First-principles data

SrPtGa3 [C2/c], Si substituting for Ga (5-fold site), 1 in 18
functional: GGA-PBEsol
substitutional energy: -0.15 eV

Cd5ZnTe6 [R3], Cl substituting for Te (site 3 of 4), 1 in 12
functional: HSE
remark: doubtful: it includes the strain energy of another functional's geometry
substitutional energy: 0.85 eV

Sc4GeS2 [P21/m], Al incorporated on the Ge sublattice, 1 in 4
functional: MACE-MPA-0 (machine-learned potential)
substitutional energy: 1.21 eV

ordered Hf0.5Zr0.5S1.75Te0.25 [Pm], Se incorporated on the S sublattice (site 3 of 7), 1 in 14
functional: r2SCAN+D3(BJ)
substitutional energy: 0.50 eV

L21 MnCo2Al, Sb incorporated on the Mn sublattice, 1 in 8
functional: BEEF-vdW
substitutional energy: 0.92 eV

TiNbAl2 [P4/mmm], Ta substituting for Nb, 1 in 8
functional: PET-MAD-S 1.6 (machine-learned potential)
substitutional energy: 0.22 eV

Hf2MnFeIr2Al2 [P-4m2], In incorporated on the Ir sublattice (site 1 of 2), 1 in 8
functional: PET-OMat-S (machine-learned potential)
substitutional energy: 3.22 eV

ordered Hg0.625Zn0.375Te [P1], Al incorporated on the Zn sublattice (site 2 of 3), 1 in 6
functional: GGA-PBEsol
substitutional energy: 0.53 eV

Ni3Sn-type Ti3In, Ca incorporated on the In sublattice, 1 in 6
functional: GGA-PBEsol
substitutional energy: 3.05 eV

Ir3Rh [P4/mmm], Ni substituting for Ir (next to 12 Ir), 1 in 24
functional: MACE-MPA-0 (machine-learned potential)
substitutional energy: 0.17 eV

Pd5In [R32], Zn incorporated on the Pd sublattice (next to 2 In and 10 Pd), 1 in 20
functional: HSE
remark: doubtful: it includes the strain energy of another functional's geometry
substitutional energy: -1.06 eV

Ba2CuO3 [Immm], Ce incorporated on the Ba sublattice, 1 in 10
functional: LDA+SOC
remark: doubtful: it includes the strain energy of another functional's geometry
substitutional energy: -1.94 eV